Simulation summary

r2SCAN predicts that calcium palladium arsenide (CaPd4As3) [#123] has a bulk modulus of 112 GPa. r2SCAN predicts that potassium protactinium neptunium nitride (K4Pa3NpN8) [#166] has a number of electrons in occupied 6d states per Np atom of 1.8, a centroid of the occupied Np 6d PDOS (E_VBM = 0) of -3.03 eV, a number of electrons in occupied 5f states per Np atom of 3.7, a centroid of the occupied Np 5f PDOS (E_VBM = 0) of -1.20 eV, a number of electrons in occupied 2p states per N atom of 3.9 and a centroid of the occupied N 2p PDOS (E_VBM = 0) of -2.40 eV. r²SCAN+rVV10 gives Ag2BaSiSe2S2 [#5] a number of electrons in occupied 4d states per Ag atom of 9.8, a centroid of the occupied Ag 4d PDOS (E_VBM = 0) of -4.28 eV, a number of electrons in occupied 5p states per Ba atom of 6.0, a centroid of the occupied Ba 5p PDOS (E_VBM = 0) of -13.61 eV, a number of electrons in occupied 3p states per Si atom of 2.2 and a number of electrons in occupied 4p states per Se atom of 4.9. r2SCAN predicts that CaIrInGa [C2/m] has a spectral width of the hyperbolic regime of 0.00 eV and an avg. Im ε_inter for λ from 800 to 2500 nm of 28. r2SCAN predicts that intermetallic Ta2MnFe3 [#194] has a plasma frequency of 2.25 eV, an RMS Fermi velocity of 1.86 ×10⁵ m/s, a product of resistivity and mean free path of 20.2 ×10⁻¹⁶ Ω m², a minimum plasma frequency of 1.63 eV, an ωp,max of 2.50 eV and a best-axis ρλ of 16.9 ×10⁻¹⁶ Ω m². r2SCAN gives intermetallic YScAl2 [#123] a volume of 21.2 Å^3/atom. r2SCAN predicts that La2Ni7 [P63/mmc] has an unscreened plasma energy of the conduction electrons of 2.27 eV, a minimum unscreened plasma energy over polarizations of 1.67 eV, a ħω of the lowest plasmon of 11.13 eV, a LSPR quality factor −ε′/ε″ (λ = 633 nm) of 0.10, a solar absorptance of an opaque sample of 39 % and a visible light transmittance of a 10 nm film of 20 %. r²SCAN+rVV10 gives potassium zirconium tin telluride (K2ZrSnTe4) [#10] a Zr 4d PDOS at EF (states/eV/Zr atom) of 0.21, a Sn 5s PDOS at EF (states/eV/Sn atom) of 0.029, a Sn 5p PDOS at EF (states/eV/Sn atom) of 0.002, a Te 5s PDOS at EF (states/eV/Te atom) of 0.001 and a Te 5p PDOS at EF (states/eV/Te atom) of 0.023. r2SCAN gives silver ruthenium chloride (AgRuCl6) [#148] a closest Ru–Cl contact distance of 2.32 Å and a closest Ag–Cl contact distance of 2.67 Å. r2SCAN predicts that Pd4Ge [P-1] has a formation energy from the elements of -0.34 eV per atom. HSE06 gives ytterbium indium phosphide (YbIn2P2) [#166] a calculated direct gap Eg^dir of 0.80 eV, a calculated Eg (with SOC) of 0.45 eV and a calculated min. direct gap (incl. SOC) of 0.71 eV. r²SCAN+rVV10 gives C13H16F3NO [#2] an E(VB) − E(VB−1) of 0.00 eV. HSE06 gives copper magnesium selenide (Cu2MgSe2) [#4] a calculated electronic band gap of 1.15 eV. r2SCAN predicts that RbYTe2O6 [#62] has an Eg (r2SCAN, no SOC) of 3.50 eV. r²SCAN+rVV10 gives intermetallic Y3Ag3Bi4 [#220] a number of electrons in occupied 6p states per Bi atom of 3.8 and a centroid of the occupied Bi 6p PDOS (E_VBM = 0) of -2.46 eV. HSE06 gives ScSBr [#59] a calculated direct gap Eg^dir of 3.10 eV and a calculated Eg (with SOC) of 3.03 eV. r²SCAN+rVV10 predicts that cesium potassium gallium bromide (CsK2GaBr4) [#63] has an E(VB) − E(VB−1) of 0.00 eV. r2SCAN predicts that intermetallic BaAgZn [#187] has a shear modulus G of 9.2 GPa, an E-modulus of 25.3 GPa, a Poisson's ratio ν of 0.38, a mass density of 5.93 g/cm³, a K of 32.5 GPa and a universal elastic anisotropy (AU) of 0.40. r²SCAN+rVV10 predicts that sodium uranium zirconium selenide (NaUZrSe4) [#74] has a number of electrons in occupied 6d states per U atom of 2.1, a number of electrons in occupied 5f states per U atom of 3.1, a mean energy of the filled uranium 5f states measured from the Fermi level of -0.73 eV, a number of electrons in occupied 4d states per Zr atom of 2.6, a number of electrons in occupied 4p states per Se atom of 4.6 and a mean energy of the filled selenium 4p states measured from the Fermi level of -3.52 eV. r²SCAN+U+rVV10 predicts that Ni2CoCl6 [C2/m] has a number of electrons in occupied 3d states per Ni atom of 8.3, a centroid of the occupied Ni 3d PDOS (E_VBM = 0) of -3.04 eV, a number of electrons in occupied 3d states per Co atom of 7.2, a centroid of the occupied Co 3d PDOS (E_VBM = 0) of -2.85 eV, a number of electrons in occupied 3p states per Cl atom of 5.5 and a centroid of the occupied Cl 3p PDOS (E_VBM = 0) of -2.25 eV. r2SCAN predicts that Co2Rh5Pt5 [C2/m] has a worst-axis ρ0λ of 9.72 ×10⁻¹⁶ Ω m² and a charge-current spin polarization Pj of 0.0 %. r2SCAN predicts that calcium tin oxide (Ca2SnO4) [#64] has a zz component of the Ca electric-field-gradient tensor in its principal axis system of -3.47 ×10²¹ V/m², an asymmetry parameter of the electric field gradient at Ca of 0.93, a Ca quadrupolar coupling constant CQ (absolute value) of 3.43 MHz, a highest Ca NQR frequency of 0.666 MHz, a zz component of the Sn electric-field-gradient tensor in its principal axis system of -7.71 ×10²¹ V/m² and an asymmetry parameter of the electric field gradient at Sn of 0.48. r²SCAN + SOC gives intermetallic Co3Ir [#62] a MAE density of 3.96 MJ/m³, a magneto-crystalline anisotropy energy E_MCA of 0.39 meV per magnetic atom, a μ₀H_K of 6.5 T, a κ (magnetic hardness) of 1.47, a theoretical maximum energy product of 461 kJ/m³ and a μ₀M_spin of 1.52 T. r²SCAN+rVV10 gives lanthanum silver antimonide (La4Ag5Sb7) [#121] an interband imaginary permittivity ε″ at 3 eV of 17 and an interband imaginary permittivity ε″ at 5 eV of 8.0. r2SCAN gives EuZn2P2 [P-3m1] a Fermi-level density of states of 0.13 per eV per atom. r2SCAN predicts that Ag3GeSe2S2 [#5] has a volume of 23.9 Å^3/atom. r2SCAN predicts that Ce(IO3)2F2 [Pna21] has a me* (DOS) of 29 mₑ, an effective density of states for electrons at T = 300 K of 4e+21 cm⁻³, a spacing of the two lowest CBs of 0.00 eV, an effective hole mass of 5.1 mₑ, a valence-band density-of-states effective mass of 6.4 mₑ and a VB effective density of states at 300 K of 4.1e+20 cm⁻³. r2SCAN gives Zn3B7O13F boracite a mean Zn Bader volume of 10.8 Å³, a mean B Bader volume of 1.2 Å³, a mean O Bader volume of 12.2 Å³ and a mean F Bader volume of 16.1 Å³. HSE06 gives winstanleyite (TiTe3O8) a calculated electronic band gap of 4.13 eV. r²SCAN+rVV10 gives Tl3SeAt [#166] a volume of 35.6 Å^3/atom. r2SCAN predicts that intermetallic MgZrMo [#129] has an unscreened plasma energy of the conduction electrons of 4.59 eV, a minimum unscreened plasma energy over polarizations of 2.71 eV, a ħω of the lowest plasmon of 11.89 eV, a solar absorptance of an opaque sample of 36 %, a visible light transmittance of a 10 nm film of 18 % and a spectral width of the hyperbolic regime of 0.00 eV. r²SCAN+rVV10 gives Nb2LiOTe4Cl10 [#1] a volume of 26.4 Å^3/atom.